{"formula": "monoclinic AuIrBa4Br2", "sg": "No. 10", "xc": "r²SCAN+rVV10", "Fermi-level DOS projected onto Ba 5d orbitals (per eV per Ba atom)": 0.87, "Fermi-level DOS projected onto Ir 5d orbitals (per eV per Ir atom)": 0.11, "Fermi-level DOS projected onto Au 5d orbitals (per eV per Au atom)": 0.013, "Fermi-level DOS projected onto Br 4p orbitals (per eV per Br atom)": 0.090}
{"formula": "tetragonal Cd2PdRhLi4", "sg": "No. 115", "xc": "DFT (r2SCAN)", "Fermi-level DOS projected onto Rh 4d orbitals (per eV per Rh atom)": 0.49, "Fermi-level DOS projected onto Pd 4d orbitals (per eV per Pd atom)": 0.14, "Fermi-level DOS projected onto Cd 4d orbitals (per eV per Cd atom)": 0.011}
{"formula": "tetragonal AlIr2ZrSr", "sg": "No. 119", "xc": "DFT (r2SCAN)", "Fermi-level DOS projected onto Sr 4d orbitals (per eV per Sr atom)": 0.35, "Fermi-level DOS projected onto Zr 4d orbitals (per eV per Zr atom)": 0.64, "Fermi-level DOS projected onto Ir 5d orbitals (per eV per Ir atom)": 0.28, "Fermi-level DOS projected onto Al 3p orbitals (per eV per Al atom)": 0.27}
{"formula": "Ta4Ru5Ge", "sg": "P4/mmm", "xc": "DFT (r2SCAN)", "Fermi-level DOS projected onto Ta 5d orbitals (per eV per Ta atom)": 0.87, "Fermi-level DOS projected onto Ru 4d orbitals (per eV per Ru atom)": 0.58, "Fermi-level DOS projected onto Ge 4s orbitals (per eV per Ge atom)": 0.11, "Fermi-level DOS projected onto Ge 4p orbitals (per eV per Ge atom)": 0.058}